DFT results

Calculations on a neutral Pd vacancy in Y3Mg3PdGa2 (P-62m) (Pd-rich) with DFT-r2SCAN yield a defect formation energy of 2.51 eV.
Calculations on a neutral Si vacancy in Ag2CdSiSeS3 (Cm) (Si-rich) with DFT-r2SCAN yield a defect formation energy of 4.77 eV.
Calculations on a V_Ga⁰ center in cubic ordered Ga₀.₈₇₅Al₀.₁₂₅As (F4̄3m) (site 4a at 0 0 0, Ga-rich) with DFT-r2SCAN yield a defect formation energy of 3.79 eV.
Calculations on a V_La⁰ center in monoclinic RuNiLa₂O₆ (P2₁/c) (La-rich) with r²SCAN+U yield a defect formation energy of 8.21 eV.
Calculations on a V_Fe⁰ center in orthorhombic bismuth ferrite (Fe-rich) with r²SCAN+U (remark: Another defect let the crystal relax to a form that is 4 meV per atom lower, so the crystal is unstable at 0 K) yield a defect formation energy of 5.78 eV.
Calculations on a V_O⁰ center in tetragonal IrBa₂O₄ (I4/mmm) (site 4c at 0 0.5 0, O-rich) with DFT-r2SCAN yield a defect formation energy of 3.23 eV.
With DFT-r2SCAN, we obtain for a V_B⁰ center in β-molybdenum monoboride (B-rich) a defect formation energy of 1.13 eV.
With DFT-r2SCAN, we obtain for a V_O⁰ center in tetragonal In₂La₂BaO₇ (P4₂/mnm) (site 4g at 0.3 0.7 0, O-rich) a defect formation energy of 4.20 eV.
With DFT-r2SCAN, we obtain for a neutral Mo vacancy in Mo3Al8 (C2/m) (site 2a at 0 0 0, Mo-rich) a defect formation energy of 2.27 eV.
With DFT-r2SCAN, we obtain for a V_Ba⁰ center in orthorhombic Ta₆BaO₁₆ (Amm2) (Ba-rich) a defect formation energy of 8.85 eV.
Calculations on a V_N⁰ center in orthorhombic Sr₂Si₅N₈ (Pmn2₁) (site 4b at 0.25 0.09 0.7, N-rich) with DFT-r2SCAN yield a defect formation energy of 4.65 eV.
With DFT-r2SCAN, we obtain for a neutral Mn vacancy in V5Mo4Mn (P4/mmm) (Mn-rich) a defect formation energy of 3.06 eV.
With DFT-r2SCAN, we obtain for a V_Co⁰ center in CsCl-type CoTi (Co-rich) a defect formation energy of 1.98 eV.
With DFT-r2SCAN, we obtain for a V_Sr⁰ center in hexagonal strontium hexagallate (P6₃/mmc) (Sr-rich) a defect formation energy of 10.52 eV.
With DFT-r2SCAN, we obtain for a V_Sb⁰ center in orthorhombic FeLa₄Sb₂S₁₀ (Pbcm) (site 4d at 0.04 0.96 0.25, Sb-rich) a defect formation energy of 0.54 eV.
Calculations on a V_Sr⁰ center in magnetoplumbite-type strontium hexaaluminate (Sr-rich) with DFT-r2SCAN yield a defect formation energy of 10.44 eV.
Calculations on a neutral S vacancy in InS (Pnnm) (S-rich) with DFT-r2SCAN yield a defect formation energy of 2.57 eV.
Calculations on a V_Sc⁰ center in orthorhombic Sc₇Te (Cmcm) (site 8f at 0 0.48 0.11, Sc-rich) with DFT-r2SCAN (remark: ends as Te on Sc's site beside a vacancy of Te) yield a defect formation energy of 1.48 eV.
Calculations on a V_Fe⁰ center in L21 FeCo₂Ge (Fe-rich) with DFT-r2SCAN yield a defect formation energy of 1.17 eV.
With DFT-r2SCAN, we obtain for a V_Al⁰ center in tetragonal Al₂MnCr₂Mo (P4mm) (site 1b at 0.5 0.5 0.18, Al-rich) a defect formation energy of 2.81 eV.
With DFT-r2SCAN, we obtain for a V_B⁰ center in beta-molybdenum diboride (R3̄m) (site 6c at 0 0 0.33, B-rich) a defect formation energy of 0.65 eV.
Calculations on a V_Zr⁰ center in monoclinic Zr₅N₆ (C2/m) (site 2a at 0 0 0, Zr-rich) with DFT-r2SCAN yield a defect formation energy of 4.20 eV.
With DFT-r2SCAN, we obtain for a V_Cu⁰ center in orthorhombic distrontium cuprate (Immm) (Cu-rich) a defect formation energy of 1.76 eV.
Calculations on a V_Cu⁰ center in cubic ZnCuRhNi (F4̄3m) (Cu-rich) with DFT-r2SCAN yield a defect formation energy of 0.29 eV.